DFT results

formula	symmetry	system	theory	remark	result
inverse perovskite Ba<sub>3</sub>PbO	-	-	vdW-DF	-	Voigt–Reuss–Hill shear modulus 24.60 GPa; Hill Young's modulus E<sub>H</sub> 60.06 GPa; c<sub>11</sub> 64.49 GPa; c<sub>12</sub> 21.47 GPa; c<sub>44</sub> 26.91 GPa; VRH Poisson's ratio 0.221
Ru<sub>4</sub>Ir(10-11) surface	R-3m	4.6 Å thick	LDA	doubtful: it includes the strain energy of another functional's geometry	surface energy σ 3.5 J m⁻²